First-principles data

- tetragonal TaPd in P4/nmm, -2% [100] uniaxial strain: HSE06 hybrid DFT computed energy gap 0.00 eV
- monoclinic Si5Ge6C in Pm: GFN1-xTB (tight binding) V/N 21.3 A^3/atom
- orthorhombic Ta2Pd2GeSi in Pmc21: r2SCAN+rVV10 E_f -0.54 eV per atom
- orthorhombic MgAs2 in Cmce, using the MgP2 cell parameters: r2SCAN meta-GGA average nearest-neighbor distance ⟨dNN⟩ 2.453 Å, As-site bond length averaged over the 2 nearest neighbours 2.363 Å